Computed values

the antipolar Pbca phase of HfO2 with 6.25% Sn substitution on the cation sublattice (epitaxial constraint: polar phase (111), biaxial strain +2%, orientation of lowest energy for this phase, 1 SQS, Hf30Sn2O64) was studied in r²SCAN+rVV10, where its mean Bader charge on Sn atoms equals 2.58 e, its mean Bader charge on Hf atoms equals 2.74 e and its mean Bader charge on O atoms equals -1.36 e. the antipolar Pbca phase of Hf0.5Zr0.5O2 with 6.25% Sn substitution on the cation sublattice (epitaxial constraint: polar phase (001), biaxial strain +2%, orientation of lowest energy for this phase, 1 SQS, Hf15Zr15Sn2O64) was studied in r²SCAN+rVV10, where its mean Bader charge on Sn atoms equals 2.58 e, its mean Bader charge on Hf atoms equals 2.73 e, its mean Bader charge on Zr atoms equals 2.69 e and its mean Bader charge on O atoms equals -1.35 e.